PBE+D3 predicts that AlIn2GaP3As (P1) (remark: doubtful: it includes the strain energy of another functional's geometry) has a ΔE_mix vs. Cm In3GaP3As and Cm Al3GaP3As of 7.482 meV per atom.